Computed values

With PET-OMat-S (machine-learned potential), we obtain for Ge2 Pb1 Si8 Sn1 (space group #1) (ε_biax = -1.2% in the (010) plane) a lowest zone-center optical phonon frequency (negative if imaginary) of 52.67 cm⁻¹.
Calculations on CoPt2Pd (space group P4/mmm) with r²SCAN yield a lowest zone-center optical phonon frequency (negative if imaginary) of 81.02 cm⁻¹.
With r²SCAN, we obtain for Fe1 Nb1 Ni1 Si2 (space group #119) (fixed ZrFeNiSi₂ cell) a lowest zone-center optical phonon frequency (negative if imaginary) of 105.4 cm⁻¹.
Calculations on Au4 Sc1 (space group #87) (uniaxially strained by +0.8% along [110]) with r²SCAN yield a lowest zone-center optical phonon frequency (negative if imaginary) of 70.32 cm⁻¹.
Calculations on Al5P4As (space group Imm2) (at 4 GPa) with r²SCAN yield a lowest zone-center optical phonon frequency (negative if imaginary) of 93.26 cm⁻¹, a mean phonon thermal conductivity κph at a temperature of 300 K of 51.27 W/(m·K) and an average κL at 300 K (isotopically pure) of 51.27 W/(m·K).
Calculations on YNbO4 (space group P2/c) (at 2.5 GPa) with r²SCAN yield a lowest zone-center optical phonon frequency (negative if imaginary) of 142.9 cm⁻¹, an average electronic part of the relative permittivity of 4.571 and a n∞ (orientational average) of 2.138.
Calculations on Cu2 Mg3 Sn1 (space group #123) with r²SCAN yield a lowest zone-center optical phonon frequency (negative if imaginary) of 53.31 cm⁻¹.
With PBEsol, we obtain for B1 In3 N2 P2 (space group #115) (ε_biax = +0.75% in the (001) plane) a lowest zone-center optical phonon frequency (negative if imaginary) of 67.42 cm⁻¹.